Compound  Case  Functional  Remark  Indium-115 quadrupolar coupling C_Q [MHz]  EFG tensor asymmetry
InGaZnO4 (amorphous, quench rate = 3 K/ps)  In atom (bonded to 5 O; 3.41 Å from the defect) at interstitial H (charge -1; as a hydroxyl; nearest metals Ga at 2.4 Å, Ga at 2.4 Å, In at 2.6 Å, In at 2.7 Å and In at 2.9 Å)  r2SCAN  such values missed their lab check, which had only other elements; a learned potential made the glass; metals trap two of the electrons, and in HSE06 such forms are almost never as stable as charge +1  288  0.20